## Rb2K2HgP2 (R-3m), aluminum-for-mercury substitution (Al_Hg), 1 of 4 replaced
r2SCAN+rVV10 results
remark: doubtful
total magnetization of the cell: 0.243 μB
largest single-site spin moment (m_max): 0.012 μB

## CdSr2Ca2O5 (Cm)
SevenNet-l3i5 (machine-learned potential) results
enthalpy of formation: -2.5 eV per atom

## Pt2In3 (P-3m1), tantalum-for-indium substitution (Ta_In) (6-fold site), 1 of 18 replaced
PBEsol results
electronic density of states near the Fermi level (within about 0.4 eV): 0.318 states/eV per atom

## Zr3PtPd2Al3(10-10) surface (P-62m), d_slab = 11.9 Å
HSE06 results
workfunction: 3.6 eV